ScIn2Se4 (Imma) was studied in r²SCAN, where its density equals 5.186 g/cc, its mean nearest-neighbour (NN) spacing equals 2.696 angstrom, its lattice parameter a equals 8.058 angstrom, its b lattice parameter equals 8.090 angstrom, its unit cell dimension c equals 11.60 angstrom and its mean distance d_avg of the 4 nearest atoms from the Se site equals 2.743 angstrom. MoOs3 (Pmmn) was studied in HSE12s, where its N(E) within ~0.2 eV of E_F equals 0.646 states/eV per atom. cubic intermetallic TaNi7 (Fm-3m, #225) (+1.5% uniaxial strain along [110]) was studied in r2SCAN-L, where its computed E_g equals 0.0 eV. Within SevenNet-0+D3(BJ) (machine-learned potential), orthorhombic C2H6Cl5TaS (Cmc2_1, #36) is found to have a V/N of 17 A^3/atom. tetragonal ordered Sr0.75Ca0.25S (P4/mmm, #123) was studied in GGA-PBEsol, where its E_form equals -2.2 eV/atom. triclinic Cs4AuI2Cl (P-1, #2) was studied in PBEsol+D3 (remark: doubtful), where its CBM effective mass equals 0.61 m_0. Within GGA-PBEsol, Bi3Sb2Se (Immm) is found to have a V/N of 30 A^3/atom. Within vdW-DF, rhombohedral Ge6Si3C (R3m, #160) is found to have a N(E) within ~0.2 eV of E_F of 0.055 states/eV per atom. Within BLYP, cubic cesium rubidium bismuth fluoride Cs2RbBiF6 (Fm-3m, #225) is found to have a computed minimum direct band gap of 4.909 eV. Within r²SCAN, monoclinic Al3GaBP5 (Cm, #8) (-1% uniaxial strain along [001]) is found to have a CBM effective mass of 0.35 m_0. Within GGA-PBEsol, tetragonal intermetallic Co4ZnIn3 (P4/mmm, #123) is found to have an E_form of 0.1 eV/atom. tetragonal intermetallic HfRu2Cu (P4/mmm, #123) (at 8 GPa) was studied in HSE06, where its N(E) within ~0.2 eV of E_F equals 0.600 states/eV per atom and its avg. Fermi velocity v_F equals 7.132 10⁵ m/s.